Calculated properties

At the DFT-r2SCAN level, Fe3Co3Mg2C2 (P4mm) (on the lattice of Fe3Co3Zn2C2) shows a magnetization M of 0.71 μ_B/atom.
At the DFT-PBE level, Co3Ga3In4 (No. 229) shows a magnetization M of 0.07 μ_B/atom.